Calculated properties

Q: What does DFT-r2SCAN give for N on O's site in amorphous Ga-Zn oxide (Ga:Zn = 2:1) (at an O site originally bonded to Ga at 1.80 Å, Ga at 1.84 Å, Zn at 2.13 Å) (remark: a learned potential made the glass; not checked against measurements, and a related check on crystals missed; the RPA puts such levels lower in energy; one site in one model)?
A: The transition level ε(+1/-1) measured down from the CBM is 1.07 eV.

Q: What does HISS give for V_O in a-In-Ga-Zn-O (In:Ga:Zn = 5:1:3) (average of all samples) (remark: a learned potential made the glass; not checked against measurements; some of its traps are shallow in r2SCAN, and may ionise in a larger cell)?
A: The energy of the conduction band minimum relative to the (+2/0) transition level, between each charge state's most favourable site is -0.20 eV.

Task: estimate the DFT-HSE06 result for oxygen vacancy in amorphous mixed Ga–Zn oxide, metal ratio Ga:Zn = 1:5 (average of all samples) (remark: a learned potential made the glass; not checked against measurements; the RPA puts such levels lower in energy).
Answer: energy of the conduction band minimum relative to the (+2/0) transition level, between each charge state's most favourable site 0.02 eV

Task: estimate the DFT-HSE06 result for H on Te's site in trigonal Te in P3121 (remark: an unsure finite-size correction; spin-orbit coupling matters here, and is left out; this method missed its lab check).
Answer: transition level ε(+1/-1) measured down from the CBM 0.45 eV

Task: estimate the HISS result for O-site N in amorphous Ga-Zn mixed oxide ([Ga]:[Zn] = 1:2) (per-site values, averaged) (remark: a learned potential made the glass; not checked against measurements, and a related check on crystals missed).
Answer: transition level ε(+1/-1) measured down from the CBM 1.65 eV and transition level ε(+1/-1) measured from the VBM 2.02 eV

Task: estimate the DFT-r2SCAN result for a-SnO₂ with interstitial H (156-atom model no. 1) (remark: a learned potential made the glass; not checked against measurements; the RPA puts such levels lower in energy; the trap may ionise in a larger cell).
Answer: energy of the conduction band minimum relative to the (+1/-1) transition level, between each charge state's most favourable site -0.77 eV

Task: estimate the r²SCAN+rVV10 + SOC result for (NH₂)_Se in free-standing monolayer 2H-WSe₂ (remark: such values missed their lab check).
Answer: transition level ε(0/-1) measured down from the CBM -0.26 eV

Task: estimate the DFT-HSE06 result for interstitial O in non-crystalline In-Ga oxide of metal ratio In:Ga = 1:5 (at a site where it relaxes in charge state 0 to a peroxide ion, with O–Ga bonds of 2.00 and 2.09 Å on one O and 1.87 and 1.99 Å on the other) (remark: a learned potential made the glass; not checked against measurements, and a related check on crystals missed; a single hole may be bound too weakly; one site in one model).
Answer: transition level ε(-1/-2) measured down from the CBM 1.94 eV and transition level ε(-1/-2) measured from the VBM 1.26 eV

Task: estimate the DFT-r2SCAN result for the fluorine-on-oxygen substitutional defect in amorphous indium-gallium-zinc oxide (In:Ga:Zn molar ratio of 1:4:1) (at an O site with original bond lengths of 1.82, 2.03 and 2.18 Å (Ga–O) and 2.34 Å (In–O)) (remark: a learned potential made the glass; not checked against measurements; one site in one model).
Answer: transition level ε(+1/-1) measured down from the CBM -0.41 eV

Q: What does DFT-HSE06 give for interstitial H in non-crystalline In-W oxide of metal ratio In:W = 14:1 (average of all samples) (remark: a learned potential made the glass; not checked against measurements; the RPA puts such levels lower in energy; single trapped electrons weren't searched, and may be lower in hybrids)?
A: The (+1/-1) CTL below the CBM (minimum-energy site for each charge, hydridic H only at -1) is -1.20 eV.

Q: What does HSE06 (relaxed in HSE06) give for interstitial H in non-crystalline In-Sn oxide of metal ratio In:Sn = 9:1 (average of all samples) (remark: a learned potential made the glass; not checked against measurements; the RPA puts such levels lower in energy; some of its traps are shallow in r2SCAN, and may ionise in a larger cell)?
A: The energy of the conduction band minimum relative to the (+1/-1) transition level, between each charge state's most favourable site is -1.11 eV.

Q: What does DFT-HSE06 give for a Ti interstitial in rhombohedral lanthanum aluminum oxide in R3̄c, rhombohedral (remark: a lower state may be missing; less sure for a partly filled d or f shell; r2SCAN misplaces the host's 4f levels; the host's gap may be too narrow; this method missed its lab check)?
A: The transition level ε(+1/0) measured down from the CBM is 0.46 eV.

Q: What does DFT-r2SCAN give for O-site Cl in amorphous Ga-Zn mixed oxide ([Ga]:[Zn] = 5:1) (per-site values, averaged) (remark: a learned potential made the glass; not checked against measurements)?
A: The transition level ε(+1/-1) measured down from the CBM is -0.22 eV.

Q: What does DD-PBE0 give for oxygen vacancy in amorphous mixed In–Sn oxide, metal ratio In:Sn = 5:1 (per-site values, averaged) (remark: a learned potential made the glass; not checked against measurements; some of its traps are shallow in r2SCAN, and may ionise in a larger cell; leaves out sites that trap nothing; at some sites another trap is over 1 eV lower)?
A: The transition level ε(+2/0) measured down from the CBM is -0.50 eV, the CTL (+2/0) depth from the CBM, including any downhill hop at each charge is -0.74 eV and the +2/0 charge transition level below the conduction-band edge, without any site change between charge states is -0.36 eV.

Q: What does HSE06 (relaxed in HSE06) give for interstitial oxygen in amorphous indium gallium zinc oxide (In:Ga:Zn = 1:1:2) (site whose relaxed q = 0 state is a peroxy group, bonds in Å: first O to Ga 1.89 and 1.97, second O to Zn 2.10 and In 2.14) (remark: a learned potential made the glass; not checked against measurements, and a related check on crystals missed; the RPA puts such levels lower in energy; one site in one model; includes a lasting rearrangement of the glass)?
A: The transition level ε(0/-2) measured down from the CBM is 1.28 eV.

Task: estimate the DFT-HSE06 result for a single H trapped at an O vacancy in amorphous In–Y–O with an In:Y cation ratio of 5:1 (per-site values, averaged) (remark: a learned potential made the glass; not checked against measurements; the RPA puts such levels lower in energy; some of its traps are shallow in r2SCAN, and may ionise in a larger cell).
Answer: transition level ε(+1/-1) measured down from the CBM -0.70 eV and CTL (+1/-1) depth from the CBM, including any downhill hop at each charge -0.77 eV